First-principles data

[r2SCAN on HSE06 geometries] alpha-quartz SiO2 (P3221), As on Si's site next to As on Si's site, charge +1, spin 1/2, about C1 symmetry, nucleus: O with 1 Si at 1.64 Å and 1 As at 1.71 Å, 1.71 Å from the atom with the most spin (remark: this charge is never the stable one; in a test radical the isotropic part was over 25% off the all-electron value): ¹⁷O A_iso = -37.4 MHz, A_dip(¹⁷O) (A∥ = A_iso + 2A_dip) = -6.98 MHz
[RPBE//r2SCAN+rVV10] bare Mo(110), etch step XeF2(g) → F (on 2 Mo) + XeF (on 2 Mo) (XeF2 breaking its Xe-F bond), 1.12 nm² cell (remark: not checked against measurements): energy of the product relative to the separated reactants = -2.77 eV